Simulation summary

formula  space group  system  method  defect formation energy [eV]
Cd2 S1 Se1  I-42d  neutral Se-on-S antisite, 40-atom cell, from the pure elements  r²SCAN  0.14
Hf1 Ru3 Sc2  P4/mmm  neutral Sc-on-Hf antisite, 24-atom cell, from the pure elements  PBEsol  0.70